{"formula": "hexagonal OsIrB2", "sg": "P-6m2", "xc": "r²SCAN", "D_calc [g cm⁻³]": 15.99, "energy above the convex hull of competing phases [meV per atom]": 31, "E_coh [eV per atom]": 7.14, "D(EF) [per eV per atom]": 0.31}
{"formula": "hexagonal LaAuAs", "sg": "P6_3/mmc", "xc": "PBE", "volume per atom [A^3/atom]": 24.2}
{"formula": "orthorhombic Ba2SrSb2", "sg": "Pnma", "xc": "HSE06", "calculated band-gap energy [eV]": 1.23}
{"formula": "hexagonal MgMnS2", "sg": "P-6m2", "xc": "r²SCAN+rVV10", "largest altermagnetic band splitting [eV]": 0.17, "energy of the lowest non-altermagnetic order relative to the lowest altermagnetic order [meV per magnetic atom]": 0.4}
{"formula": "monoclinic Na3Ni2AlO6", "sg": "C2/m", "xc": "r²SCAN+U", "calculated direct band gap [eV]": 0.91}
{"formula": "tetragonal RbLi2I3", "sg": "P-4m2", "xc": "r²SCAN+rVV10", "formation energy per atom [eV per atom]": -1.48}
{"formula": "rhombohedral NaNi3GaO5", "sg": "R3m", "xc": "r²SCAN", "volume per atom [A^3/atom]": 9.7}
{"formula": "NaSrTiOsO6", "sg": "C2/m", "xc": "r²SCAN+U", "volume per atom [A^3/atom]": 11.7}
{"formula": "Mg3MnC", "sg": "P3m1", "xc": "r²SCAN", "D_calc [g cm⁻³]": 2.86, "E_coh [eV per atom]": 3.10, "D(EF) [per eV per atom]": 0.403}
{"formula": "CdI2-type YbI2", "lab value": "density = 5.8 g/cm³ (hexagonal)", "xc": "PBE", "D_calc [g cm⁻³]": 5.12, "E_coh [eV per atom]": 2.96}
{"formula": "cubic Fe3Ni", "sg": "Pm-3m", "xc": "r²SCAN", "D_calc [g cm⁻³]": 8.08, "energy above the convex hull of competing phases [meV per atom]": 27, "E_coh [eV per atom]": 4.70, "D(EF) [per eV per atom]": 0.77}
{"formula": "delafossite AgCrO2", "xc": "r²SCAN+rVV10", "magnetization M [μ_B/atom]": 0.00}